Simulation summary

trigonal Zr3VP4 [P3m1] by PET-OMat-S (machine-learned potential) => isotropic shear modulus μ (Hill approximation) 78.90 GPa, Young's modulus (Voigt–Reuss–Hill average) 198.8 GPa, elastic stiffness c11 211.1 GPa, elastic stiffness c12 92.65 GPa, elastic stiffness c13 101.8 GPa, elastic stiffness c33 228.6 GPa
cubic CdRhNiHg [F-43m] by MACE-MPA-0 (machine-learned potential) => isotropic shear modulus μ (Hill approximation) 27.92 GPa, Young's modulus (Voigt–Reuss–Hill average) 77.89 GPa, elastic stiffness c11 129.2 GPa, elastic stiffness c12 121.0 GPa, elastic stiffness c44 74.68 GPa, νH 0.395